DFT results

## α-cristobalite SiO₂(101) at a hydroxyl coverage of 4.9 nm⁻² (one OH per silanol Si), reaction Ga-O-H* + SiCl4 → Ga-O-SiCl3* + HCl (next cycle's ligand exchange; following O-H* + GaMe3 → O-GaMe2* + CH4 and then O-GaMe2* + H2O → O-GaMe(OH)* + CH4 and then O-GaMe(OH)* + H2O → O-Ga(OH)2* + CH4; the grafted Ga is bonded to one O and one OH of the surface), 1.63 nm² surface cell
r2SCAN+rVV10 results
remark: the saddle covers only part of the step; the starting surface has a lower form
calculated thin-slab band gap with surface states for the activated complex: 5.56 eV